Calculated properties

According to PET-OMat-S (machine-learned potential), a neutral Cu vacancy in IrCuZn6 (Pmm2) (32-atom cell, from the pure elements) has a formation energy of 0.51 eV.
At the optB88-vdW level, the V_Te⁰ defect (site 1 of 3) in Ti5Te8 (C2/m) (26-atom supercell, Te-rich conditions) (remark: doubtful: it includes the strain energy of another functional's geometry) shows a formation energy of 2.99 eV.
At the r2SCAN level, the V_Zr⁰ defect in Zr2Ta2WC5 (C2/m) (30-atom supercell, referenced to the pure elements) shows a formation energy of 5.47 eV.
At the r2SCAN+SOC level, the As_Sc⁰ defect (next to 4 As and 2 Se) in Sc2AsSe (P4/mmm) (32-atom supercell, referenced to the pure elements) shows a formation energy of 5.08 eV.
At the LDA level, a neutral Mg-on-Zn antisite (site 4 of 4) in MgZn2O3 (Amm2) (24-atom cell, from the pure elements) (remark: doubtful: it includes the strain energy of another functional's geometry) shows a formation energy of -2.64 eV.
At the LDA level, the Sc_i⁰ defect in Ca2ScAg3 (P4/mmm) (24-atom supercell, referenced to the pure elements) (remark: doubtful: it includes the strain energy of another functional's geometry) shows a formation energy of 1.89 eV.
According to WC, the V_Ca⁰ defect in CaPdO3 (Cmcm) (30-atom supercell, referenced to the pure elements) (remark: doubtful: it includes the strain energy of another functional's geometry) has a formation energy of 8.20 eV.
At the HSE06 level, the V_As⁰ defect in InGa2N2As (Imm2) (30-atom supercell, referenced to the pure elements) (remark: doubtful: it includes the strain energy of another functional's geometry) shows a formation energy of -1.12 eV.
At the r2SCAN level, the Sn_Tl⁰ defect in Tl2Sn2S3 (C2/c) (28-atom supercell, referenced to the pure elements) shows a formation energy of 0.94 eV.
According to optB88-vdW, a neutral Si-on-C antisite (next to 1 C) in SiC (Amm2) (48-atom cell, C-rich) (remark: doubtful: it includes the strain energy of another functional's geometry) has a formation energy of 1.51 eV.
According to r2SCAN, the V_Sc⁰ defect (8-fold site) in Mg5Sc3 (Cmmm) (32-atom supercell, Mg-rich conditions) has a formation energy of 1.09 eV.
According to SevenNet-0 (machine-learned potential), the V_Ba⁰ defect in Ba2Zr3O8 (C2/m) (26-atom supercell, referenced to the pure elements) has a formation energy of 8.83 eV.